Calculated properties

Sc2Ni6Si (C2/m) by BEEF-vdW → density of states within about 0.2 eV of the Fermi level 0.569 states/eV per atom
MoCo$_{2}$(0 0 1) slab (Cmcm), 10.2 Å thick layer by DFT-HSE06 → density of states within about 0.2 eV of the Fermi level 0.464 states/eV per atom, spin polarisation near the Fermi level 0.11 %, largest spin moment on one atom 1.932 μB
NbFeNi$_{2}$ (I4/mmm) by PBEsol+SOC → density of states within about 0.2 eV of the Fermi level 0.815 states/eV per atom, largest spin moment on one atom 1.669 μB, largest orbital moment on one atom, in size 0.048 μB
ZrTaSi (I4/mmm), (001) surface, 14.6 Å film by DFT-HSE06 (remark: doubtful) → density of states within about 0.2 eV of the Fermi level 0.422 states/eV per atom
MgYNiCu (F-43m), (110) surface, 4.6 Å film by DFT-r2SCAN (remark: doubtful: the k-mesh, or the interpolation on it, may be too coarse) → density of states within about 0.2 eV of the Fermi level 0.689 states/eV per atom
ZrInSn(0 0 1) slab (Cmcm), 10.4 Å thick layer by DFT-r2SCAN (remark: doubtful) → density of states within about 0.2 eV of the Fermi level 0.434 states/eV per atom
Rh2Si (Pnma), (100) surface, 10.7 Å film by HSEsol → density of states within about 0.2 eV of the Fermi level 0.510 states/eV per atom
TaSnPtS$_{6}$ (Cm) by DFT (LDA) → density of states within about 0.2 eV of the Fermi level 0.404 states/eV per atom